## gas-phase dissociative electron attachment e⁻ + Mo(NtBu) → Mo + NtBu⁻
r²SCAN-D4//ωB97X-D3(BJ) results
remark: not checked against measurements; a ground state's spin is unsure
thermochemical threshold energy at 0 K: 2.58 eV